Computed values

According to MACE-MPA-0 (machine-learned potential), MnCo2Ni8 (space group C2/m) (remark: without LO-TO splitting) has a highest-frequency Γ mode without LO–TO splitting of 245 1/cm.